Calculated properties

With PBEsol, we obtain for Ni₃Al [Pm3̄m] (L1₂, (111) plane, [11̄0] shear direction, other stresses zero) a distance between the Ni-Al neighbours that the load stretches most (at 0% shear strain) of 2.490 Å, a distance between the Ni-Al neighbours that the load stretches most (at 1.4% shear strain) of 2.503 Å, a distance between the Ni-Al neighbours that the load stretches most (at 3.5% shear strain) of 2.524 Å, a distance between the Ni-Al neighbours that the load stretches most (at 7% shear strain) of 2.562 Å, a distance between the Ni-Al neighbours that the load stretches most (at 10.5% shear strain) of 2.606 Å and a distance between the Ni-Al neighbours that the load stretches most (at 14% shear strain) of 2.652 Å.